Simulation summary

tetragonal molybdenum monoboride / r²SCAN / spin polarisation of the current, negative for the minority spin 0.00 % / lowest plasma frequency of any direction 4.78 eV / highest plasma frequency of any direction 5.92 eV / resistivity times mean free path 10.5 10⁻¹⁶ Ω m² / resistivity times mean free path, along the best axis 9.2 10⁻¹⁶ Ω m² / resistivity times mean free path, along the worst axis 14.4 10⁻¹⁶ Ω m²
Rb₂B₂Se₇ [C2/c, no. 15] / r²SCAN / density 3.89 g/cm³ / energy above competing phases -17 meV/atom / cohesive energy 3.49 eV/atom
CrB-type YGe / r²SCAN / net moment 0.0 μB/atom
BeCN2 [I-4m2] / r²SCAN / volume 9 Å³/atom